DFT-r2SCAN gives Y3Ni4B4N3 (I4/mmm) a Fermi-level DOS projected onto Y 4d orbitals (per eV per Y atom) of 0.43, a Fermi-level DOS projected onto Ni 3d orbitals (per eV per Ni atom) of 0.58, a Fermi-level DOS projected onto B 2p orbitals (per eV per B atom) of 0.22 and a Fermi-level DOS projected onto N 2p orbitals (per eV per N atom) of 0.093.
r2SCAN+rVV10 predicts that C6H6Cl2CuN4 (P-1) has a number of 1s electrons per hydrogen atom in filled states of 0.7, a centre of gravity of the occupied H 1s states with respect to the top of the valence band of -6.00 eV, a number of 3p electrons per chlorine atom in filled states of 5.6 and a centre of gravity of the occupied Cl 3p states with respect to the top of the valence band of -1.67 eV.
DFT-r2SCAN gives Ba3Zn6Si4TeO20 (C2/m) a me* of 0.46 mₑ.
DFT-r2SCAN gives Zr6RuRh5 (#65) a Fermi-level DOS projected onto Zr 4d orbitals (per eV per Zr atom) of 0.79, a Fermi-level DOS projected onto Ru 4d orbitals (per eV per Ru atom) of 0.52 and a Fermi-level DOS projected onto Rh 4d orbitals (per eV per Rh atom) of 0.68.
DFT-r2SCAN gives NiAu2 (I4/mmm) a plasma frequency ωp of 5.20 eV, a root-mean-square Fermi velocity of 5.76 ×10⁵ m/s, a ρ·λ of 11.9 ×10⁻¹⁶ Ω m², a lowest plasma frequency ωp of 5.20 eV, a Drude plasma energy (maximum over directions) of 5.22 eV and a product of resistivity and electron mean free path along the most favourable axis of 11.8 ×10⁻¹⁶ Ω m².
DFT-r2SCAN predicts that NbO2 (#2) has a ρ × λ (worst axis) of 147 ×10⁻¹⁶ Ω m².
DFT-r2SCAN predicts that MgVPd2 (#123) has a shear modulus of 62.2 GPa, a Young's modulus of 160 GPa, a lateral contraction ratio ν of 0.29, a crystal density of 7.89 g/cc, a B of 127 GPa and an AU of 0.96.
r2SCAN+rVV10 predicts that C18H14BrN3O2 (#2) has an average C Bader charge of 0.23 e, an average H Bader charge of 0.08 e, an average O Bader charge of -1.22 e, an average N Bader charge of -0.91 e and an average Br Bader charge of -0.05 e.